DFT results

We ran ωB97M-V with measured sublimation enthalpies and rev-vdW-DF2's formation energy of the solid on the reaction 4/3 Al(N(CH3)2)3(g) + 1/2 [RhCl(PF3)2]2(g) → RhAl(s) + 1/3 AlCl3(g) + 2 PF3(g) + 4 CH3NCH2(g) + 2 H2(g) (remark: this method missed its lab check) and found that its reaction enthalpy at 298 K is 3.06 eV. When the reaction Ru(tmm)(CO)3(g) + 3 O2(g) → Ru(s) + 2 CO2(g) + 5 CO(g) + 3 H2(g) (tmm: trimethylenemethane) is calculated with ωB97M(2) with measured sublimation enthalpies (remark: the same calculation in ωB97M-V missed its lab check), the reaction enthalpy at 298 K is -9.19 eV. We ran ωB97M-V with measured sublimation enthalpies and rev-vdW-DF2's formation energy of the solid on the reaction 3 Ir(EtCp)(cod)(g) + 5 SiH2Cl2(g) → Ir3Si5(s) + 3 cyclo[C(CHCH3)CHCHCHCH](g) + 3 CHCCCH(g) + 6 C2H2(g) + 21/2 H2(g) + 10 HCl(g) (cod: 1,5-cyclooctadiene) (remark: this method missed its lab check) and found that its reaction enthalpy at 298 K is 33.29 eV. When the reaction MoO2(acac)2(g) + 1/2 N2O(g) → Mo(s) + 7/2 CH3CHO(g) + 3 CO(g) + 1/2 N2(g) (acac: acetylacetonate) is calculated with ωB97M-V with measured sublimation enthalpies (remark: this method missed its lab check), the reaction enthalpy at 298 K is 2.20 eV. We ran ωB97M(2) with measured sublimation enthalpies and rev-vdW-DF2's formation energy of the solid on the reaction RuCp2(g) + 1/2 Si2H6(g) → RuSi(s) + 2 CpH(g) + 1/2 H2(g) (remark: the same calculation in ωB97M-V missed its lab check) and found that its reaction enthalpy at 298 K is -0.62 eV. We ran ωB97M-V with measured sublimation enthalpies and rev-vdW-DF2's formation energy of the solid on the reaction RhH(PF3)4(g) + SiH4(g) → RhSi(s) + 4 PF3(g) + 5/2 H2(g) (remark: this method missed its lab check) and found that its reaction enthalpy at 298 K is -0.27 eV. We ran ωB97M(2) with measured sublimation enthalpies and rev-vdW-DF2's formation energy of the solid on the reaction Co(acac)3(g) + 2 Si2Cl6(g) + 3/2 H2(g) → CoSi(s) + 3 SiCl4(g) + 6 C2H4(g) + 3 CO2(g) (acac: acetylacetonate) (remark: the same calculation in ωB97M-V missed its lab check) and found that its reaction enthalpy at 298 K is 2.17 eV. We ran CCSD(T) with measured sublimation enthalpies and rev-vdW-DF2's formation energy of the solid on the reaction 2 Ni(dmap)2(g) + SiH3CH3(g) → Ni2Si(s) + 4 CH3N(CH3)CH2C(CH3)O(g) + 3 H2(g) + CH4(g) (dmap: 1-dimethylamino-2-propoxide) and found that its reaction enthalpy at 298 K is 0.81 eV. We ran CCSD(T) with measured sublimation enthalpies and rev-vdW-DF2's formation energy of the solid on the reaction Ni(Me-amd)2(g) + 2/3 Si3H8(g) → NiSi2(s) + 2 CH3NC(CH3)NCH2(g) + 11/3 H2(g) (Me-amd: N,N'-dimethylacetamidinate) and found that its reaction enthalpy at 298 K is 0.06 eV. When the net ALD reaction NbBr<sub>5</sub>(g) + 13/8 Si<sub>2</sub>H<sub>6</sub>(g) → NbSi<sub>2</sub>(s) + 39/8 H<sub>2</sub>(g) + 5/4 SiBr<sub>4</sub>(g) is calculated with ωB97M-V with measured sublimation enthalpies and rev-vdW-DF2's formation energy of the solid (remark: this method missed its lab check), the reaction enthalpy at 298 K is -3.82 eV. When the reaction Ti(N(CH3)2)2Cl2(g) + 7 AlH3(N(CH3)3)(g) → Al3Ti(s) + 2 AlH2(N(CH3)2)(g) + 2 AlH2Cl(g) + 7 N(CH3)3(g) + 13/2 H2(g) is calculated with ωB97M(2) with measured sublimation enthalpies and rev-vdW-DF2's formation energy of the solid (remark: the same calculation in ωB97M-V missed its lab check), the reaction enthalpy at 298 K is 3.02 eV. We ran ωB97M(2) with measured sublimation enthalpies and rev-vdW-DF2's formation energy of the solid on the deposition of MoSi<sub>2</sub>(s) from Mo(PF<sub>3</sub>)<sub>6</sub>(g) and 2/3 Si<sub>3</sub>H<sub>8</sub>(g), releasing 6 PF<sub>3</sub>(g) and 8/3 H<sub>2</sub>(g) (remark: the same calculation in ωB97M-V missed its lab check) and found that its reaction enthalpy at 298 K is 0.99 eV. When the reaction 2 Ni(EtCp)2(g) + 3 Al(CH3)3(g) → Ni2Al3(s) + 4 cyclo[C(CHCH3)CHCHCHCH](g) + 9/2 C2H4(g) + 13/2 H2(g) is calculated with ωB97M-V with measured sublimation enthalpies and rev-vdW-DF2's formation energy of the solid (remark: this method missed its lab check), the reaction enthalpy at 298 K is 4.85 eV. When the reaction Sc(MeCp)3(g) + 3 Al(CH3CH(CH2)CH3)3(g) → Al3Sc(s) + 3 cyclo[C(CH2)CHCHCHCH](g) + 9 CH3C(CH2)CH3(g) + 6 H2(g) is calculated with ωB97M(2) with measured sublimation enthalpies and rev-vdW-DF2's formation energy of the solid (remark: the same calculation in ωB97M-V missed its lab check), the reaction enthalpy at 298 K is 11.63 eV. When the reaction CoCp(CO)2(g) + 5/2 H2(g) → Co(s) + CH3CHCH2(g) + C2H4(g) + 2 CO(g) is calculated with ωB97M-V with measured sublimation enthalpies (remark: this method missed its lab check), the reaction enthalpy at 298 K is -0.84 eV. When the reaction Ir(EtCp)(cod)(g) + 81/2 N2O(g) → Ir(s) + 15 CO2(g) + 81/2 N2(g) + 21/2 H2O(g) (cod: 1,5-cyclooctadiene) is calculated with ωB97M-V with measured sublimation enthalpies (remark: this method missed its lab check), the reaction enthalpy at 298 K is -124.71 eV. We ran ωB97M-V with measured sublimation enthalpies and rev-vdW-DF2's formation energy of the solid on the reaction IrH(PF3)4(g) + SiCl4(g) + 3/2 H2(g) → IrSi(s) + 4 PF3(g) + 4 HCl(g) (remark: this method missed its lab check) and found that its reaction enthalpy at 298 K is 4.10 eV. We ran CCSD(T) with measured sublimation enthalpies and rev-vdW-DF2's formation energy of the solid on the reaction Pt(PF3)4(g) + 2 SiH3Cl(g) → PtSi(s) + 4 PF3(g) + SiCl2(g) + 3 H2(g) and found that its reaction enthalpy at 298 K is 1.57 eV. We ran ωB97M(2) with measured sublimation enthalpies and rev-vdW-DF2's formation energy of the solid on the reaction 13 Al(CH3CH(CH2)CH3)3(g) + 3 TiF4(g) → Ti3Al(s) + 12 Al(CH3CH(CH2)CH3)2F(g) + 15/2 CH3CH(CH3)CH3(g) + 15/2 CH3C(CH2)CH3(g) (remark: the same calculation in ωB97M-V missed its lab check) and found that its reaction enthalpy at 298 K is -2.29 eV. We ran ωB97M(2) with measured sublimation enthalpies and rev-vdW-DF2's formation energy of the solid on the reaction TaCl5(g) + 9/2 SiH4(g) → TaSi2(s) + 5/2 SiCl2(g) + 9 H2(g) (remark: the same calculation in ωB97M-V missed its lab check) and found that its reaction enthalpy at 298 K is 1.80 eV. When the reaction 1/2 Al(CH3)3(g) + 1/2 [RhCl3]2(g) → Rh(s) + 1/2 AlCl3(g) + 3/2 CH3Cl(g) is calculated with ωB97M-V with measured sublimation enthalpies (remark: this method missed its lab check), the reaction enthalpy at 298 K is -3.67 eV. When the reaction RuCp2(g) + Al(C2H5)3(g) → RuAl(s) + 2 CpH(g) + 3 C2H4(g) + 1/2 H2(g) is calculated with CCSD(T) with measured sublimation enthalpies and rev-vdW-DF2's formation energy of the solid, the reaction enthalpy at 298 K is 1.51 eV. We ran CCSD(T) with measured sublimation enthalpies and rev-vdW-DF2's formation energy of the solid on the reaction TiF4(g) + 3 SiCl4(g) + 6 H2(g) → TiSi2(s) + SiF4(g) + 12 HCl(g) and found that its reaction enthalpy at 298 K is 6.73 eV. We ran ωB97M-V with measured sublimation enthalpies and rev-vdW-DF2's formation energy of the solid on the reaction WOF4(g) + 5 SiH2Cl2(g) → WSi2(s) + 2 SiF2(g) + SiO(g) + 10 HCl(g) (remark: this method missed its lab check) and found that its reaction enthalpy at 298 K is 6.83 eV.